## RbCuFe(PO$_4$)$_2$ (P2$_1$/c)
r²SCAN+U results
bulk-to-shear modulus ratio: 1.81
longitudinal elastic wave velocity (v$_l$): 6.03 km s⁻¹
transverse wave speed c$_T$: 3.40 km s⁻¹
Debye velocity: 3.78 km s⁻¹
Debye temperature T$_D$: 481 K
theoretical minimum κ$_L$: 1.3 W/mK